Computed values

In2S2Se in Imm2 by mTASK => harmonic mean of the directional hole effective masses 1.123 mₑ
monoclinic Au3Ag3H4F2 in Cm by GGA-PBEsol => harmonic mean of the directional hole effective masses 0.669 mₑ